With DFT-r2SCAN, we obtain for antiperovskite Fe₃GaN (spins ferromagnetic) a net magnetic moment μ of 1.24 Bohr magnetons per atom.
Calculations on ZnCr₂O₂Se₂ (Cm, #8) (spins alternating (010) planes) with PBEsol+U yield a net magnetic moment μ of 0.00 Bohr magnetons per atom.
Calculations on SbVSe4 (P-6m2) (spins ferromagnetic) with DFT (LDA) yield a net magnetic moment μ of 0.10 Bohr magnetons per atom.
Calculations on K₆MnO₄ (P6₃mc, #186) with PBE+U yield a net magnetic moment μ of 0.00 Bohr magnetons per atom.
With DFT-PBE, we obtain for CoFe (R-3m, #166) a net magnetic moment μ of 2.09 Bohr magnetons per atom. In experiments on CoFe (ordered CsCl type, Pm-3m), the saturation moment per atom is 2.5 μB (298 K, atomically ordered, approximate value).
Calculations on B2 CoTi (Pm-3m) with DFT-PBE yield a net magnetic moment μ of 0.42 Bohr magnetons per atom.
Calculations on Rb3VTi7O17 (Cm) with PBE+U yield a net magnetic moment μ of 0.07 Bohr magnetons per atom.
With DFT-PBE, we obtain for CoPtCu₂ (P4mm, #99) a net magnetic moment μ of 0.47 Bohr magnetons per atom.
Calculations on a sheet of CuClBr (on the lattice of NiClBr) with DFT-PBEsol yield a net magnetic moment μ of 0.32 Bohr magnetons per atom.
With DFT-r2SCAN, we obtain for Sr2Cu2CoO5 (C2) a net magnetic moment μ of 0.39 Bohr magnetons per atom.
Calculations on TiTaRuCo (P4mm, #99) (+2% biaxial strain in the (110) plane) with DFT-PBE yield a net magnetic moment μ of 0.40 Bohr magnetons per atom.
With optB88-vdW, we obtain for Cs₄Cr₂S₅ (Cm, #8) a net magnetic moment μ of 0.55 Bohr magnetons per atom.
Calculations on Co₂Au₃In₃ (P3m1, #156) (+3% uniaxial strain along [0001]) with DFT (LDA) yield a net magnetic moment μ of 0.32 Bohr magnetons per atom.
Calculations on CoCu₃ (Cmmm, #65) with DFT-PBEsol yield a net magnetic moment μ of 0.33 Bohr magnetons per atom.
With DFT-r2SCAN, we obtain for a nanosheet of VPBr a net magnetic moment μ of 0.20 Bohr magnetons per atom.
With DFT-PBEsol, we obtain for BiFeO3 (R3m) (at 8 GPa) a net magnetic moment μ of 0.50 Bohr magnetons per atom. In experiments on BiFeO3 (perovskite), the saturation moment per atom is 0.01 μB (in a saturating field, 5 K, weak ferromagnetism of canted antiferromagnet, epitaxial film, SQUID magnetometry).